Computed values

r2SCAN meta-GGA run on zinc-blende InP, silicon substituting for indium next to a missing phosphorus atom, charge 0, Cs symmetry, atom: the defect's Si, with 3 P as neighbours finished: highest single-atom vibrational wavenumber with all other atoms frozen = 277 cm-1, Einstein wavenumber along the intermediate principal axis (all other atoms fixed) = 270 cm-1, lowest vibrational wavenumber from the single-atom partial Hessian (all other atoms frozen) = 250 cm-1
optB86b-vdW run on bilayer of GaSe-type GaInS2 (S-In-Ga-S from the bottom) on HfSe2 in AbC AccA stacking, stacking listed bottom to top, anions in uppercase, layers strained to a common in-plane lattice constant (remark: not checked against measurements) finished: valence band maximum with respect to the top-surface vacuum level = -5.293 eV, EC − E_vac,top = -4.823 eV
r2SCAN meta-GGA run on amorphous In-Zn oxide (In:Zn = 1:5), Zn atom (bonded to 4 O; 3.83 Å from the defect) at an O vacancy (charge +2; the missing O was bonded to 2 In and 2 Zn; nearest metals Zn at 2.0 Å, In at 2.4 Å, Zn at 2.6 Å, In at 2.9 Å and Zn at 3.3 Å) (remark: such values missed their lab check; a learned potential made the glass) finished: ⁶⁷Zn quadrupole coupling constant (C_Q) = 20.5 MHz, electric-field-gradient (EFG) asymmetry η = 0.70
BEEF-vdW on rev-vdW-DF2 geometries run on clean Rh(111) single-crystal surface, ordered monolayer of the phosphonic acid C12H11O3P (R-PO(OH)2 → RPO3H* + ½ H2, R = biphenyl-4-yl), packing density 4.02 molecules/nm², 2 per supercell (remark: this kind of calculation missed its lab check; such changes were mostly too negative) finished: work function change upon coating = -1.49 eV
PBEsol on r²SCAN geometries run on added Ga atom in a-TiN, seeded in the largest open-volume sites and relaxed, site-averaged (remark: the same calculation in r2SCAN missed its lab check; a learned potential made the glass; a lower path may be missing; other atoms move most in some hops; the glass settled further at some sites; single hops understate the barrier to diffusion) finished: single-hop diffusion barrier, easiest hop = 1.64 eV
LAK with a full core hole on r²SCAN geometries run on Ga-Zn-O in the amorphous phase (Ga:Zn at. ratio 5:1), O atom (of a hydroxyl; neighbours Ga at 1.87 Å (which has 5 O), Ga at 1.94 Å (5 O); H at 0.994 Å; 0.99 Å from the defect) at interstitial H (charge +1; as a hydroxyl; nearest metals Ga at 2.4 Å, Ga at 2.4 Å, Ga at 2.6 Å, Zn at 2.7 Å and Zn at 3.1 Å), spectrum broadened by 1 eV, photon energies calibrated using the experimental ZnO peak (remark: not checked against measurements; a learned potential made the glass) finished: O K-edge σ_abs at peak 1 of 2 = 0.99 Mb, oxygen K-edge photoabsorption cross section at peak 2 of 2 = 1.35 Mb
PBEsol on HSE06 geometries run on monoclinic HfO2, silver interstitial, charge +2, spin 1/2, about Ci symmetry, nucleus: O with 3 Hf at 2.02 to 2.13 Å, 4.68 Å from the atom with the most spin, mean of 2 alike finished: isotropic ¹⁷O hyperfine constant A_iso = -1.39 MHz, anisotropic part b of the ¹⁷O hyperfine interaction (A∥ = a_iso + 2b) = -1.50 MHz, ¹⁷O nuclear quadrupole coupling e²Qq/h = -0.60 MHz, atomic spin population (Voronoi partitioning) = 0.009 electrons
r²SCAN+rVV10 run on ZnO(10-10) (wurtzite), fluorinated, 11.9 F per square nanometre, F atom (bonded to 3 Zn of the surface) of reacted F2 (split into 2 × F (on Zn)), coverage 0.75 × 10¹⁴ cm⁻² (remark: the surface is metastable, as it has a lower form; other products may be lower) finished: length of the shortest bond from fluorine to surface zinc = 2.00 Å, longest F–Zn(surf) bond length = 2.04 Å, vertical offset Δz from the highest non-H atom of the pre-adsorption surface = -1.5 Å